Calculated properties

Br10 K3 Mo2 O1 (I4/mmm, No. 139) was studied in DFT (PBE), where its heat of formation equals -1.3 eV per atom.
Ag1 W1 (Cmmm, No. 65) was studied in RPBE, where its DOS near E_F (about ±0.2 eV) equals 0.696 states/eV per atom and its average v_F equals 5.613 10⁵ m/s.
HfZrTi2Si2Ge2 (Pm) (-3% biaxial strain in the (100) plane, other dimensions held) was studied in MACE-MPA-0 (machine-learned potential), where its energy relative to the unstrained structure equals 36.72 meV atom⁻¹ and its half-trace of the in-plane stress tensor (compression negative) equals -12.75 GPa.
C2 Si1 W1 (P6_3mc, No. 186) (-2% biaxial strain parallel to (0001)) was studied in MACE-MPA-0 (machine-learned potential) (remark: without LO-TO splitting), where its top zone-centre optical mode equals 752 1/cm.
Within DFT (r2SCAN), zinc-blende HgSe (F-43m, No. 216) (+1.2% biaxial strain parallel to (111)) is found to have an energy relative to the unstrained structure of 2.085 meV atom⁻¹ and a half-trace of the in-plane stress tensor (compression negative) of 0.956 GPa.
O8 Si1 Sn6 (P6_3mc, No. 186) (-0.5% uniaxial deformation along [0001]) was studied in HSE06@PBE, where its calculated band gap equals 2.6 eV.
Measurements on Ba3P2O8 (R-3m) find a formation enthalpy of -998 kcal/mol (298 K). palmierite-type Ba3P2O8 was studied in DFT (PBE) (remark: doubtful: it includes the strain energy of another functional's geometry), where its heat of formation equals -2.8 eV per atom.
Ba1 I2 P1 Y1 (P-6m2, No. 187) (under 6 GPa pressure) was studied in DFT (PBE), where its reciprocal of the direction-averaged inverse hole effective mass equals 0.185 mₑ.